First-principles data

When La2Cu2Ga in Immm is calculated with r2SCAN, the theoretical density is 7.19 g/cm^3, the energy relative to competing phases is 48 meV per atom, the energy of cohesion is 4.04 eV/atom and the DOS(E_F) is 0.93 per eV per atom.
We ran a hydrogen-like model (on r2SCAN+rVV10's band mass) on the Ga_i defect in InF in No. 57 (remark: a hydrogen-like estimate) and found that its donor ionisation energy E_C − E_D calculated with HSE06 is 0.00 eV.
When the (10-12) surface of Na3Sc2Pb3 in P63/mcm is calculated with r2SCAN, the surface formation energy is 0.60 J/m2.
We ran PBEsol on Ba7RhTa16O48 in No. 162 and found that its V/N is 15.0 A^3/atom.